Simulation summary

LiLaS<sub>2</sub> [R-3m] was studied in r²SCAN, where its m<sub>h</sub>* (harmonic average over directions) equals 1.182 m₀.